DFT results

Compound  Space group  System  Functional  Remark  Association energy for Si(Hf)• + F(i)• ⇌ (Si(Hf)–F(i))•• (isolated defects minus complex) [eV]
monoclinic HfO2  P21/c  Si on Hf's site next to interstitial F  r²SCAN  Si_Hf–F_i(+2) can rearrange into a lower defect; Si_Hf–F_i can rearrange into a lower defect; the host may rearrange around Si_Hf–F_i(+2); F_i(+1) can rearrange into a lower defect; F_i can rearrange into a lower defect  0.27